Calculations on Y6Sn2ON (space group Fm-3m) with DFT-r2SCAN yield an electron occupation of the 2p subshell per oxygen atom of 4.9, a normalized first moment of the occupied O 2p projected density of states about EF of -6.60 eV, an electron occupation of the 2p subshell per nitrogen atom of 4.1 and a normalized first moment of the occupied N 2p projected density of states about EF of -4.47 eV. Calculations on LiFeVP2O8F2 (space group P1) with r²SCAN+U yield an electron occupation of the 2p subshell per oxygen atom of 5.0, an O 2p-band center vs. VBM (occupied states) of -3.34 eV, an electron occupation of the 2p subshell per fluorine atom of 5.6 and a F 2p-band center vs. VBM (occupied states) of -4.47 eV. With DFT-r2SCAN, we obtain for intermetallic ScTaGa (space group P4/nmm) an electron occupation of the 3d subshell per scandium atom of 1.7, a normalized first moment of the occupied Sc 3d projected density of states about EF of -1.47 eV, an electron occupation of the 5d subshell per tantalum atom of 4.0, a normalized first moment of the occupied Ta 5d projected density of states about EF of -1.77 eV, an electron occupation of the 4s subshell per gallium atom of 1.2 and a normalized first moment of the occupied Ga 4s projected density of states about EF of -6.50 eV. Calculations on intermetallic CrCuAl2 (space group P4/mmm) with DFT-r2SCAN yield an electron occupation of the 3d subshell per chromium atom of 5.2, a normalized first moment of the occupied Cr 3d projected density of states about EF of -2.38 eV, an electron occupation of the 3d subshell per copper atom of 9.7, a normalized first moment of the occupied Cu 3d projected density of states about EF of -4.31 eV, an electron occupation of the 3p subshell per aluminum atom of 2.4 and a normalized first moment of the occupied Al 3p projected density of states about EF of -4.22 eV.